First-principles data

A (100) film of Ba2Au5Ga (about 10 Å thick (on the ordered crystal's own axes), with Cu for the outermost Au) was studied in hybrid DFT (HSE06) (remark: doubtful: this k-mesh is coarse for a metal), where its work function equals 3.38 eV.
Within HSE12, the (112̄0) surface of Sc₂AsTe (P6₃/mmc) (9.8 Å thick) is found to have a work function of 3.52 eV.
Within DFT (PBEsol), the (110) surface of LaY₂In₃ (P4/mmm) (5.3 Å thick) is found to have a work function of 3.27 eV.
The (001) surface of ZrTiSi (I4/mmm) (7.3 Å thick) was studied in DFT-LDA, where its work function equals 3.51 eV.
The (101) surface of PtAu₄ (I4/m) (3.4 Å thick) was studied in r2SCAN+SOC, where its work function equals 5.26 eV.
Within HISS, the (112̄0) surface of Ti₂Cr₂C₃N (R3̄m) (4.4 Å thick) is found to have a work function of 4.27 eV.
Within hybrid DFT (HSE06), a thin film exposing the (101̄0) face of MnNi₅ (film thickness ca. 7 Å, Miller–Bravais indices {11-20} in the hexagonal parent, Pd substitution at the outermost Ni positions) is found to have a work function of 4.42 eV.
The (010) surface of Y₆In₅Ga (Cmmm) (15.6 Å thick) was studied in DFT-LDA, where its work function equals 4.04 eV.